Simulation summary

Formula; Symmetry; Theory; Result
Mg3RhPd2; P4/mmm; r2SCAN; "reflectivity for light of wavelength 450 nm 53 %; reflectivity for light of wavelength 550 nm 62 %; reflectivity for light of wavelength 633 nm 68 %; reflectivity for light of wavelength 650 nm 69 %"
YMgPd2As2; P63/mmc; r2SCAN; "unscreened Drude ħω_p 4.40 eV; minimum Drude plasma frequency over polarization directions 3.35 eV; lowest-energy plasmon 14.37 eV; solar absorptance of an opaque sample 53 %; light transmittance τv of a 10 nm layer 41 %; width of the energy range where the principal components of Re ε differ in sign 0.00 eV"
Pt6AuZn; P4/mmm; r2SCAN; "rigidity modulus 56.3 GPa; Young's modulus (Y) 156 GPa; Poisson coefficient 0.39; density 19.5 g/cm³; bulk modulus B 237 GPa; elastic anisotropy index Aᵁ 0.54"
CuGeAsS; R3m; r2SCAN; bulk elastic modulus 76 GPa